When the third intermediate in the aqueous cleavage of the Ta-O bond of TaO(OH)2-OTaO(OH)2 (a cluster model of Ta2O5) by HF2⁻ (3 further explicit waters, etchant at 1 mol/L, a path on which the metal first binds the new group; at this point: with the bond whole and a new group other than water on the metal) is calculated with B3LYP-D4/C-PCM, the distance between the central Ta and the leaving O is 2.140 Å.

We ran ωB97X-D3(BJ) on gaseous Ta(O)H2⁻ (singlet, anion of: dihydridooxotantalum) (remark: a ground state's spin is unsure) and found that its distance between the tantalum and oxygen atoms is 1.733 Å, its Ta–H distance (center to ligand) is 1.863 Å, its bond angle ∠(H–Ta–H) is 135 ° and its ∠H–Ta–O is 112 °.

We ran B3LYP-D4/C-PCM on the second intermediate in the aqueous cleavage of the Ta-O bond of TaO(OH)2-OTaO(OH)2 (a cluster model of Ta2O5) by NH2OH (by its O) (3 further explicit waters, etchant at 1 mol/L, a path on which the metal first binds the new group; at this point: with the bond whole and a new group other than water on the metal) and found that its distance between the central Ta and the leaving O is 2.152 Å.

When the fourth transition state in the aqueous cleavage of the Ta-O bond of TaO(OH)2-OTaO(OH)2 (a cluster model of Ta2O5) by H2SO4 (3 further explicit waters, etchant at 1 mol/L, its parts already together, a path on which the metal first binds the new group; at this point: Ta-O breaks) is calculated with B3LYP-D4/C-PCM, the distance between the central Ta and the leaving O is 3.201 Å and the imaginary frequency magnitude is 57 1/cm.

When gaseous Ta(O)Me2⁺ (singlet, cation of: dimethyloxotantalum) is calculated with ωB97X-D3(BJ), the distance between the tantalum and oxygen atoms is 1.675 Å, the Ta–C distance (center to ligand) is 2.090 Å, the bond angle ∠(C–Ta–C) is 101 ° and the ∠C–Ta–O is 101 °.

When gaseous TaOCl3⁺ (doublet, cation of: trichlorooxotantalum) is calculated with ωB97X-D3(BJ), the distance between the tantalum and oxygen atoms is 1.879 Å, the min. Ta-Cl distance (centre to ligand) is 2.201 Å, the maximum centre-to-ligand Ta–Cl distance is 2.207 Å, the θ_min(Cl–Ta–Cl) is 110 °, the ∠(Cl–Ta–Cl)_max is 113 ° and the smallest Cl–Ta–O bond angle is 105 °.

We ran B3LYP-D4/C-PCM on the second intermediate in the aqueous cleavage of the Ta-O bond of TaO(OH)2-OTaO(OH)2 (a cluster model of Ta2O5) by H3PO4 (3 further explicit waters, etchant at 1 mol/L, a path on which the metal first binds the new group; at this point: with the bond whole and a new group other than water on the metal) and found that its distance between the central Ta and the leaving O is 2.145 Å.

When the first intermediate species in the mechanism by which H2PO4⁻ splits the Ta–O linkage of TaO(OH)2–OTaO(OH)2 (a molecular cluster model of Ta2O5) in water (3 further explicit waters, etchant at 1 mol/L, a path on which the metal first binds the new group; at this point: with the bond whole and a new group other than water on the metal) is calculated with B3LYP-D4/C-PCM, the distance between the central Ta and the leaving O is 1.981 Å.

When the second intermediate in the aqueous cleavage of the Ta-O bond of TaO(OH)2-OTaO(OH)2 (a cluster model of Ta2O5) by acetic acid (3 further explicit waters, etchant at 1 mol/L, a path on which the metal first binds the new group; at this point: with the bond whole and a new group other than water on the metal) is calculated with B3LYP-D4/C-PCM, the distance between the central Ta and the leaving O is 2.173 Å.

We ran B3LYP-D4/C-PCM on the second transition state in the aqueous cleavage of the Ta-O bond of TaO(OH)2-OTaO(OH)2 (a cluster model of Ta2O5) by H2O2 (keeping its O-O bond) (3 further explicit waters, etchant at 1 mol/L, a path on which the metal first binds the new group; at this point: H transfer) and found that its distance between the central Ta and the leaving O is 1.911 Å and its imaginary frequency magnitude is 593 1/cm.

We ran B3LYP-D4/C-PCM on the first transition state in the aqueous cleavage of the Ta-O bond of TaO(OH)2-OTaO(OH)2 (a cluster model of Ta2O5) by H2O2 (keeping its O-O bond) (3 further explicit waters, etchant at 1 mol/L, a path on which the metal first binds the new group; at this point: Ta-O forms) and found that its distance between the central Ta and the leaving O is 1.904 Å, its imaginary frequency magnitude is 72 1/cm, its incipient Ta–O bond length is 3.151 Å and its angle between the forming bond and the leaving-group bond is 74 °.

We ran ωB97X-D3(BJ) on the gas-phase ligand exchange Ta(CH3O)5 + AlH3 → TaH(CH3O)4 + AlH2(CH3O) and found that its d(Ta-O) for the reacting bond of reactant 1 is 1.92 Å, its Mayer bond order of the first reactant's reacting tantalum–oxygen bond is 1.05, its atomic charge of Ta in the first reactant from Hirshfeld population analysis is 0.87 e, its r(Al-H) for the reacting bond of reactant 2 is 1.59 Å, its Mayer bond index for the Al-H bond that reacts in the second reactant is 0.95 and its Hirshfeld charge of the aluminum atom in the second reactant is 0.49 e.